First-principles data

InGaZnO4 in the amorphous state, Zn atom (bonded to 4 O; 2.61 Å from the defect) at interstitial H (charge +1; as a hydroxyl; nearest metals Ga at 2.5 Å, Zn at 2.5 Å, Zn at 2.5 Å, Zn at 2.6 Å and Ga at 3.0 Å) by DFT-r2SCAN (remark: not checked against measurements; a learned potential made the glass; without the cell's charged background, about 0.2 eV higher per unit of positive charge; with the core hole its sign may differ) => initial-state Zn 1s core-level binding energy shift relative to the Zn average in the defect-free film 0.44 eV, Zn 1s BE shift (initial state only, same atom, defective minus pristine) 0.42 eV